Computed values

crystal, symmetry, theory, formation enthalpy [eV atom⁻¹]
CdB2ZrO6, R-3, MACE-MPA-0 (machine-learned potential), -2.62